formula & space group & theory & remark & net magnetic moment [μB/atom] \\
\hline
OsBi$_{3}$O$_{7}$ & P2$_{1}$, monoclinic & r2SCAN meta-GGA & - & 0.00 \\
Si2Bi2Se & P21/m & r²SCAN+rVV10 & - & 0.00 \\
Y$_{4}$B & P2$_{1}$/m, monoclinic & r2SCAN meta-GGA & the magnetic order is undecided & 0.28 \\
TiMn & Pm-3m & r2SCAN meta-GGA & the magnetic order is undecided & 0.47 \\
Hf17Pd6Cu2 & I4/mmm & DFT (PBEsol) & - & 0.00 \\
VMn$_{2}$Te$_{5}$ & Cc, monoclinic & r²SCAN+rVV10 & the magnetic order is undecided & 0.38 \\
TiGe3 & P-1 & r2SCAN meta-GGA & - & 0.00 \\
TaCsS$_{4}$ & Cc, monoclinic & HSE06 hybrid DFT & - & 0.00 \\
TiTl$_{4}$O$_{4}$ & C2/m, monoclinic & r2SCAN meta-GGA & - & 0.00 \\
WCu$_{2}$O$_{6}$ & Pc, monoclinic & r2SCAN meta-GGA & - & 0.00 \\
CaFeNiP2 & I-4m2 & r2SCAN meta-GGA & - & 0.00 \\
Pd$_{4}$Mn & I4/m, tetragonal & r2SCAN meta-GGA & - & 0.00 \\
GaMnLa & P4/nmm, tetragonal & r2SCAN meta-GGA & - & 0.00 \\
BiFeSiO5 & Cc & r²SCANh & - & 0.00 \\
InRh$_{3}$Sc$_{2}$ & P$\bar{3}$m1, trigonal & r2SCAN meta-GGA & - & 0.00 \\
GeRuO$_{4}$ & P2$_{1}$/c, monoclinic & r2SCAN meta-GGA & - & 0.00 \\
MnIr3Ga2 & P-3m1 & r2SCAN meta-GGA & - & 0.00 \\
Ga$_{2}$SiN$_{3}$ & Imm2, orthorhombic & r2SCAN meta-GGA & - & 0.00 \\
AuVSe3 & P21/m & r²SCAN+rVV10 & the magnetic order is undecided & 0.22 \\
Ba$_{2}$GeO$_{3}$ & Pnma, orthorhombic & r2SCAN meta-GGA & - & 0.00 \\
AuMnV & P4/nmm, tetragonal & DFT (PBEsol) & - & 0.00 \\
Bi2GeSe5 & Pm & r²SCAN+rVV10 & - & 0.00 \\
elemental tin & P4$_{2}$/ncm, tetragonal & r2SCAN meta-GGA & - & 0.00 \\
Ca3ZrO5 & Cmcm & r2SCAN meta-GGA & - & 0.00 \\
PdFe$_{3}$Ba$_{2}$As$_{4}$ & P4$_{2}$/mcm, tetragonal & r2SCAN meta-GGA & - & 0.23 \\
CdYAsO & P4/nmm, tetragonal & HSE06 hybrid DFT & - & 0.00 \\
LiZn2ScS4 & P-3m1 & r²SCANh & - & 0.00 \\
CoMn$_{11}$Ge$_{4}$ & Pmm2, orthorhombic & r2SCAN meta-GGA & - & 1.11 \\
monoclinic CrRuO₅ & P2₁ & r²SCAN+rVV10 & - & 0.00 \\
cupric molybdate & C2/m, monoclinic & r2SCAN meta-GGA & - & 0.00 \\
ZnCo$_{2}$Si & P$\bar{6}$m2, hexagonal & r2SCAN meta-GGA & - & 0.00 \\
CuAsF$_{5}$ & C2/c, monoclinic & r²SCAN+rVV10 & - & 0.00 \\